Calculated properties

[PBEsol+D3(BJ)] Ca2SnP2 in Cmc21: electron effective mass = 3.53 m_e
[DFT (PBEsol)] Ga4PAs2Sb in Pmm2 (remark: doubtful: the gap is so narrow that the bands may be inverted): electron effective mass = 0.03 m_e
[DFT (r2SCAN)] Cs2Au6Se3S in Cm (remark: doubtful): electron effective mass = 0.37 m_e
[PBEsol+D3(BJ)] CsPbBiCl6 in P312: electron effective mass = 0.80 m_e